Simulation summary

Formula  Symmetry  System  Functional  Remark  Result  experiment
orthorhombic PdSr  Cmcm  -  SG4  -  V/N 26.5 Å³/atom  -
monoclinic Sn$_{3}$CdZnO$_{8}$  Cm  -  r2SCAN meta-GGA  -  static ε$_{r}$ 10.8  -
tetragonal Ga$_{2}$S$_{2}$Te  I4$_{1}$md  +0.75% isotropic strain within the (110) plane  DFT (PBEsol)  -  strain energy per atom 0.456 meV atom⁻¹; mean in-plane stress σ$_{∥}$ (positive = tensile) 0.381 GPa  -
rhombohedral Bi$_{2}$Te$_{3}$  R-3c  -  optPBE-vdW  -  calculated minimum direct energy gap 0.669 eV  Bi2Te3 (R-3m): smallest direct gap = 0.18 eV
Sr4Se2BrCl3  Cm  -  optB88-vdW  -  enthalpy of formation -2.50 eV atom⁻¹  -
CdTe  -  uniaxial [001] strain of +3%, laterally clamped  DFT-LDA  -  strain energy per atom 5.530 meV atom⁻¹; uniaxial stress (+ tensile, − compressive) 1.740 GPa  -
cubic GeO  P2$_{1}$3  -  r2SCAN meta-GGA  -  V/N 14.4 Å³/atom  -
orthorhombic Sn$_{2}$F$_{3}$Br  Cmcm  at the lattice parameters of Sn$_{2}$F$_{3}$I  r2SCAN meta-GGA  without LO-TO splitting  highest Γ-point phonon frequency 411 1/cm  -
CaV2Ga4  I4/mmm  -  r2SCAN meta-GGA  -  V/N 16.2 Å³/atom  -
wurtzite-derived Mg$_{2}$SbN$_{3}$  -  -  DFT (PBEsol)  -  V/N 13.5 Å³/atom  -
orthorhombic BeCd$_{2}$Mg$_{2}$Se$_{5}$  Imm2  -  HSE06 hybrid DFT  -  transverse wave speed c$_{T}$ in a polycrystalline solid 2.140 km s⁻¹; Debye characteristic temperature from elastic data 243.6 K  -
rhombohedral Ga$_{3}$In$_{2}$P$_{4}$Sb  R3m  -0.8% isotropic strain within the (0001) plane  r2SCAN meta-GGA  -  V/N 23.8 Å³/atom  -
tetragonal Zn$_{2}$CdMg$_{2}$Se$_{5}$  I-4m2  -  HSE06 hybrid DFT  without LO-TO splitting  highest Γ-point phonon frequency 338 1/cm  -
tetragonal ZnCdGe$_{2}$Sb$_{4}$  I-4  -  HSE06 hybrid DFT  doubtful: the gap is so narrow that the bands may be inverted  electron effective mass 0.02 m₀  -
cubic AgNi$_{2}$Sb  Fm-3m  -  HSE06 hybrid DFT  -  V/N 14.4 Å³/atom  -
MgTaGe  P4/nmm  -  r2SCAN meta-GGA  -  room-temperature resistivity 23.1 μΩ cm  -
monoclinic YScO$_{4}$  Cm  -  r2SCAN meta-GGA  -  calculated energy gap 4.10 eV  -
rhombohedral Mg$_{2}$STe  R3m  -  DFT-LDA  doubtful: it includes the strain energy of another functional's geometry  enthalpy of formation -1.11 eV atom⁻¹  -
MgSiO$_{3}$ post-perovskite  Cmcm  +2.25% shear deformation between [010] and [100]  PET-OMat-S (machine-learned potential)  -  strain energy per atom 0.758 meV atom⁻¹; shearing stress (τ) 1.301 GPa  -
trigonal ZrLiRbF$_{6}$  P312  -  r²SCAN+rVV10  -  enthalpy of formation -3.68 eV atom⁻¹  -
monoclinic Rb$_{2}$CN$_{2}$  C2/m  -  r2SCAN meta-GGA  -  V/N 20.7 Å³/atom  -
monoclinic Ga$_{2}$AgCuO$_{4}$  P2/m  -  r2SCAN meta-GGA  -  average bond length from Cu to its 2 closest atoms 1.900 angstrom; average bond length from Ag to its 2 closest atoms 2.053 angstrom  -
orthorhombic GaAlMgO$_{4}$  Cmc2$_{1}$  -  r2SCAN meta-GGA  -  enthalpy of formation -2.71 eV atom⁻¹  -
tetragonal Rb$_{2}$CsTeF  P4/mmm  -  r2SCAN meta-GGA  -  enthalpy of formation -1.91 eV atom⁻¹  -